isolated slab with 5 metal-atom layers built from bulk ferroelectric Pca21 Hf₀.₅Zr₀.₅O₂ in the (111) orientation, c-axis polarization, plane-by-plane Hf/Zr alternation, top and bottom each with 4 × (2 F in place of one O) per 45 Å² cell
functional: one-shot HSE06 on r2SCAN+rVV10 orbitals and geometries
remark: not checked against measurements
ionisation energy minus that of the adsorbate-free film (taken from the bulk valence band edge, mean of both sides): 1.48 eV